First-principles data

compound & case & theory & remark & result \\
\hline
polar orthorhombic (space group No. 29, Pca2_1) ZrO₂ containing Ta on 12.5% of cation sites and compensating cation-site vacancies on 3.12% of cation sites & no applied stress, one quasirandom Zr₂₇Ta₄O₆₄ supercell, single-domain homogeneous reversal by way of the T phase (P4_2/nmc) & HSE06 on r²SCAN+rVV10 geometries & - & calculated band gap (at the transition state) 5.17 eV \\
gas-phase reaction ReCp(CO)2(PH3) → ReCp(CO)(PH3) + CO & - & PBE0-D3(BJ) & - & Re-C distance to the leaving ligand in the reactant 1.895 Å; total Wiberg-Mayer bond order to the leaving ligand 1.23; relaxed force constant of the bond that breaks 412 N/m; Bader charge on the leaving ligand in the reactant -0.38 e; electronic dissociation energy to unrelaxed fragments 358 kJ/mol \\
(001)-oriented TiO₂/SiO₂ superlattice in the rutile structure & 2/1 cation-plane sequence, zero-stress P21/c structure, ideal rutile axis convention, a ≤ b & PBEsol on r²SCAN+rVV10 geometries & not checked against measurements & mean Born effective charge of Ti along a 5.76 e; mean Born effective charge of Ti along b 5.78 e; mean Born effective charge of Ti along c 6.93 e; mean Born effective charge of Si along a 4.59 e; mean Born effective charge of Si along b 4.59 e; mean Born effective charge of Si along c 4.92 e \\
amorphous InGaZnO₄ with a low mass density of 4.75 g cm⁻³ & O atom (bonded to 2 In and 2 Zn at 1.98 to 2.20 Å), defect-free quenched configuration #2 & HSE06 on r²SCAN geometries & such values missed their lab check; a learned potential made the glass & quadrupole coupling C_Q of ¹⁷O -2.59 MHz \\